With r2SCAN+rVV10, we obtain for Er replacing a host Li atom at the 180° domain wall lying in the (11-20) plane of ferroelectric LiNbO3 (R3c) (Y-type wall, q = +2, defect at (0.25, 0.25, 0.25) in the rhombohedral cell of the paraelectric parent, 82 Å² of wall per defect) a shortest bond distance around Er at the energetically preferred domain-wall site of 2.13 Å, a Bader charge of Er at its most stable site at the domain wall of 2.18 e, a d_min(Er) in the preferred domain of 2.14 Å and a Bader charge on Er in the energetically favoured domain of 2.18 e.